At the PET-OMAD-S (machine-learned potential) level, ordered Zr0.5Ti0.5Mo2N3 (space group P-3m1) shows a shear modulus (Hill average) of 202.0 GPa, a Young's modulus (Hill average) of 497.9 GPa, an elastic constant C11 of 506.2 GPa, an elastic constant C12 of 168.9 GPa, an elastic constant C13 of 199.5 GPa and an elastic constant C33 of 674.7 GPa.

According to PET-OMAD-S (machine-learned potential), Mo2NbCN2 (space group P3m1) has a shear modulus (Hill average) of 168.2 GPa, a Young's modulus (Hill average) of 428.6 GPa, an elastic constant C11 of 518.4 GPa, an elastic constant C12 of 193.2 GPa, an elastic constant C13 of 198.5 GPa and an elastic constant C33 of 648.3 GPa.

According to PET-OMat-S (machine-learned potential), ordered Hf1.5Ti0.5N (space group Cc) has a shear modulus (Hill average) of 110.4 GPa and a Young's modulus (Hill average) of 276.8 GPa.

At the PET-OMat-S (machine-learned potential) level, YBiCr2O6 (space group R3) shows a shear modulus (Hill average) of 58.73 GPa, a Young's modulus (Hill average) of 155.6 GPa, an elastic constant C11 of 243.6 GPa, an elastic constant C12 of 126.0 GPa, an elastic constant C13 of 108.6 GPa and an elastic constant C33 of 178.9 GPa.

At the PET-OMat-S (machine-learned potential) level, NaCl-type TlI shows a shear modulus (Hill average) of 5.69 GPa, a Young's modulus (Hill average) of 14.97 GPa, an elastic constant C11 of 32.35 GPa, an elastic constant C12 of 4.13 GPa, an elastic constant C44 of 2.77 GPa and a Poisson's ratio (Hill average) of 0.316.

According to PET-OMAD-S (machine-learned potential), GaIn2PAs2 (space group P3m1) has a shear modulus (Hill average) of 29.10 GPa, a Young's modulus (Hill average) of 75.06 GPa, an elastic constant C11 of 104.5 GPa, an elastic constant C12 of 39.87 GPa, an elastic constant C13 of 33.59 GPa and an elastic constant C33 of 112.7 GPa.

At the MACE-MPA-0 (machine-learned potential) level, Al3As2Sb (space group Imm2) shows a shear modulus (Hill average) of 30.44 GPa and a Young's modulus (Hill average) of 79.46 GPa.

At the SevenNet-0 (machine-learned potential) level, InLiO (space group C2/m) shows a shear modulus (Hill average) of 14.02 GPa, a Young's modulus (Hill average) of 38.60 GPa, a Poisson's ratio (Hill average) of 0.377, a longitudinal speed of sound in a polycrystal of 3.953 km/s, a transverse speed of sound in a polycrystal of 1.759 km/s and an elastic Debye temperature of 230.6 K.

At the Stillinger-Weber (force field) level, Cd2ZnS3 (space group P3m1) (keeping the Cd2ZnSe3 lattice) shows a shear modulus (Hill average) of 35.77 GPa, a Young's modulus (Hill average) of 86.24 GPa, an elastic constant C11 of 103.1 GPa, an elastic constant C12 of 26.21 GPa, an elastic constant C13 of 20.36 GPa and an elastic constant C33 of 99.63 GPa.

At the PET-OMAD-S (machine-learned potential) level, YSc2AlN4 (space group Pm) shows a shear modulus (Hill average) of 51.02 GPa, a Young's modulus (Hill average) of 137.1 GPa, a Poisson's ratio (Hill average) of 0.343, a longitudinal speed of sound in a polycrystal of 7.245 km/s, a transverse speed of sound in a polycrystal of 3.542 km/s and an elastic Debye temperature of 499.1 K.

At the PET-OMAD-S (machine-learned potential) level, In4PbTe3 (space group I4/mcm) shows a shear modulus (Hill average) of 14.40 GPa, a Young's modulus (Hill average) of 37.67 GPa, an elastic constant C11 of 50.07 GPa, an elastic constant C12 of 29.41 GPa, an elastic constant C13 of 18.68 GPa and an elastic constant C33 of 60.36 GPa.

At the DFT (LDA) level, AlBN2 (space group P3m1) shows a shear modulus (Hill average) of 159.9 GPa, a Young's modulus (Hill average) of 399.7 GPa, an elastic constant C11 of 482.0 GPa, an elastic constant C12 of 159.0 GPa and an elastic constant C13 of 113.6 GPa.